First-principles data

[LDA] orthorhombic GeS in Pnma, sheet, 2 layers: average electron effective mass = 2.21 m_e
[PBE+D3(BJ)] Bi2 Sb2 Se3 Te3 in Cm, 2D sheet, 1 monolayer: cleavage energy = 0.43 J/m^2
[PBE] Al3 Ga1 O6 in R3, Pb(Al) (site 2 of 3), sublattice concentration 1/12: unit-cell edge length a = 4.955 Å, lattice parameter c = 13.45 Å, ⟨dNN⟩ (dopant site, 6-fold coordination) = 2.270 Å, relative variation of the volume per atom = 4.981 %
[PET-OMat-S (machine-learned potential)] Cd1 I3 Mg2 P1 in P4/mmm: cell volume per atom = 28.9 Å3/atom
[HSE06@PBE] (110)-oriented Ca1 Sr1 Te2 surface in P4/mmm, 16.2 Å slab: calculated lowest direct bandgap = 2.622 eV
[PBEsol] MAX-phase Ti2CGe, neutral v(Ge), supercell size: 32 atoms, reference: pure elements (remark: doubtful): energy of formation = 2.61 eV
[PBEsol] DyNiSb in F-43m, (110) surface, 4.4 Å film: density of states within about 0.2 eV of the Fermi energy = 2.515 states/eV per atom, degree of spin polarisation around EF = -82.77 %, largest single-site spin moment (m_max) = 4.590 μ_B
[PBE] AlTaN2O in Cc, neutral N vacancy (next to 1 Al and 2 Ta), 40-atom cell, from the pure elements: energy of formation = 4.32 eV
[LDA] Co1 Hg1 O4 Pd2 in C2/m: calculated bandgap = 0.00 eV
[PET-OMAD-S (machine-learned potential)] Hf1 N3 Ti1 Zr1 in Imm2: formation energy = -1.93 eV/atom
[PBEsol] HfThSi2O8 in I-4m2, F substituting for O (site 1 of 2), 1 in 24: unit-cell edge length a = 6.864 Å, lattice parameter c = 6.189 Å, average distance from the dopant atom to the nearest neighboring atom = 1.621 Å, relative variation of the volume per atom = 0.849 %
[SCAN] Si4Ge3C in P-43m: density of states within about 0.4 eV of the Fermi energy = 0.060 states/eV per atom
[PBE] Al3 As1 N2 in Imm2, neutral As(N), simulation box of 30 atoms: density of states within about 0.4 eV of the Fermi energy = 0.132 states/eV per atom
[MACE-MPA-0 (machine-learned potential)] (100)-oriented Cu1 Li1 S2 surface in Pnnm, 8.8 Å slab: surface energy per unit area = 0.22 J/m^2
[PBE+D3(BJ)] HfTe2 in P-3m1, sheet, 1 layer: vacuum work function = 4.70 eV
[PBEsol] Ba2 Cl2 F4 I2 Pb1 Sr1 in Pm: bulk modulus = 31 GPa